When AsSSe [C2/m] is calculated with optB86b-vdW, the magnetization M is 0.00 Bohr magnetons per atom.